Pb(AsF6)2 [P-4m2] by r2SCAN+rVV10 → layer electron affinity 4.20 eV, layer thickness between outermost nuclei 7.43 Å, layer strain when freed -0.5 %, layer spacing in the crystal 7.56 Å, shortest contact between layers 2.91 Å
LaSiP3 [P2_1/c, monoclinic], (102) slab, outermost layer La, subsurface P by r2SCAN meta-GGA → surface energy 0.8 J/m2
CsCeSiS4 [Pnma, orthorhombic], (010) slab, outermost layer a half-occupied layer of S, subsurface CsCeSiS2 by r2SCAN+rVV10 → surface energy 0.4 J/m2
InIrSe3 [R-3, rhombohedral], (2-1-16) slab, outermost layer Se, subsurface Se and In2Ir2Se2, from the bulk band edges by r2SCAN+rVV10 → electron affinity 5.0 eV
AgCuCdGeSe4 [I-4, tetragonal], (101) slab, outermost layer a half-occupied layer of Cd, subsurface Se by r2SCAN+rVV10 → mean surface energy 0.55 J/m², mean tensile surface stress averaged over directions -0.1 N/m
wurtzite gallium(III) nitride [P6_3mc, hexagonal], aluminum-for-gallium substitution neighboring a vacancy on the nitrogen sublattice by r2SCAN meta-GGA → transition level above valence band (+3/+1) -0.04 eV, transition level above valence band (+1/0) 2.50 eV
zinc-blende CdSe [F-43m], Li on Cd's site, in the growth that favours it most by r2SCAN+rVV10 with HSE06 band edges → formation energy with Fermi level at valence band top (charge +1) 1.26 eV, formation energy with Fermi level at valence band top (charge 0) 1.07 eV, formation energy with Fermi level at valence band top (charge -1) 1.16 eV
Ca5ZnO6 [C2/m, monoclinic], fluorine-for-oxygen substitution, Wyckoff 8j, (x, y, z) = (0.24, 0.34, 0.75), defect E_f minimized over growth conditions by r2SCAN with HSE06 band edges → formation energy with Fermi level in mid gap -0.04 eV